First-principles data

Crystal  Case  Method  Remark  Surface stress σs parallel to the 5.04 Å side of the cell (+ tensile, − compressive) [N/m]  in-plane surface stress normal to the 5.04 Å lattice vector (positive = tensile) [N/m]  Magnitude of the surface shear stress along the 5.04 Å cell edge [N/m]
free-standing HfO2 slab (parent phase: polar orthorhombic Pca21, orientation: (110), cation layers: 8)  polar axis: c, adsorbed NH3: 3 per face, cell area: 36 Å²  r2SCAN+rVV10  not checked against measurements  -2.17  0.50  0.00
free-standing Hf0.5Zr0.5O2 slab (parent phase: polar orthorhombic Pca21, orientation: (100), cation layers: 6)  polar c axis, alternating Hf/Zr planes, 2 × (O → 2 F) per 26 Å² surface cell on each side  r2SCAN+rVV10  not checked against measurements  0.36  -0.56  0.76